Calculations on Cr2FePd2 in Cmcm with DFT-PBEsol yield a DOS within ~0.4 eV of E_F of 0.996 states/eV per atom, a spin polarisation near the Fermi level of -3.24 %, a Hill shear modulus of 62.36 GPa, an aggregate Young's modulus Y (VRH) of 169.5 GPa, a maximum zone-centre vibrational frequency of the computational cell of 319.9 cm⁻¹ and a highest spin moment of any atom of 2.481 μ_B. With DFT-HSE06, we obtain for Tl2AsBi in I-42d a DOS within ~0.2 eV of E_F of 0.078 states/eV per atom. Calculations on MgCdZnS3 in #160 (uniaxial [11-20] strain of +1%) with DFT-HSE06 yield a theoretical E_gap of 2.86 eV. Calculations on ZnSnP2 in P-4m2 (+1.6% biaxial strain in the (001) plane, other dimensions held) with DFT-HSE06 yield a theoretical E_gap of 1.25 eV. Measurements on unstrained ZnSnP2 (I-42d) find a band gap of 1.66 eV (298 K, direct).